DFT results

AgCrTiS<sub>4</sub> in P2/m, magnesium-for-silver substitution (Mg<sub>Ag</sub>) (site 1 of 2), 1 out of 4 by mBEEF (remark: doubtful: it includes the strain energy of another functional's geometry) → substitution energy -2.51 eV
V<sub>2</sub>Al<sub>3</sub> in P4/m, germanium-for-aluminum substitution (Ge<sub>Al</sub>) (next to 6 Al and 6 V), 1 out of 18 by PET-MAD-S 1.6 (machine-learned potential) → substitution energy 0.27 eV
Y<sub>4</sub>RhAl in F-43m, germanium-for-aluminum substitution (Ge<sub>Al</sub>), 1 out of 4 by PET-OMAD-S (machine-learned potential) → substitution energy -0.51 eV
TiAl2 in I41/amd, Au substituting for Al (next to 8 Al and 4 Ti), 1 in 16 by DFT-PBEsol → substitution energy -0.41 eV
Sr2PbSnO6 in P21/c, Bi substituting for Pb, 1 in 4 by WC → substitution energy -0.13 eV
double perovskite strontium aluminum tantalate in Fm-3m, cadmium-for-tantalum substitution (Cd<sub>Ta</sub>), 1 out of 4 by r2SCAN+D3(BJ) → substitution energy 13.41 eV
AlB2-type TiB2 in P6/mmm, Pt substituting for Ti, 1 in 8 by MACE-MPA-0 (machine-learned potential) → substitution energy 5.09 eV
ScCoSn<sub>4</sub> in Fmmm, iron-for-cobalt substitution (Fe<sub>Co</sub>), 1 out of 4 by WC (remark: doubtful: it includes the strain energy of another functional's geometry) → substitution energy 0.33 eV
Zr<sub>3</sub>O in R-3c, sulfur-for-oxygen substitution (S<sub>O</sub>), 1 out of 8 by MACE-MPA-0 (machine-learned potential) → substitution energy 3.21 eV
Ta<sub>2</sub>CoSi<sub>2</sub> in C2/m, nickel-for-cobalt substitution (Ni<sub>Co</sub>), 1 out of 6 by DFT-PBEsol → substitution energy -0.01 eV
SmBi<sub>2</sub>O<sub>4</sub>Cl in P4/mmm, bromine-for-chlorine substitution (Br<sub>Cl</sub>), 1 out of 4 by DFT-HSE06 (remark: doubtful: it includes the strain energy of another functional's geometry) → substitution energy 0.29 eV
cuprite (cuprous oxide), gallium-for-copper substitution (Ga<sub>Cu</sub>), 1 out of 16 by DFT-r2SCAN → substitution energy 0.17 eV
Ba<sub>3</sub>Fe<sub>2</sub>ZnO<sub>9</sub> in P-3m1, strontium-for-barium substitution (Sr<sub>Ba</sub>) (site 1 of 2), 1 out of 6 by DFT-r2SCAN (remark: doubtful: two programs disagree under PBEsol) → substitution energy -0.25 eV
stannite Cu<sub>2</sub>HgGeS<sub>4</sub>, niobium-for-mercury substitution (Nb<sub>Hg</sub>), 1 out of 5 by MACE-MPA-0 (machine-learned potential) → substitution energy -0.66 eV
Sr<sub>3</sub>Ag<sub>2</sub>Zn<sub>2</sub>P<sub>4</sub> in P-3m1, tellurium-for-phosphorus substitution (Te<sub>P</sub>) (3-fold site), 1 out of 12 by DFT-PBEsol → substitution energy 0.54 eV
PtPd3 in P-6m2, Ir substituting for Pt, 1 in 9 by DFT-HSE06 (remark: doubtful: it includes the strain energy of another functional's geometry) → substitution energy 0.46 eV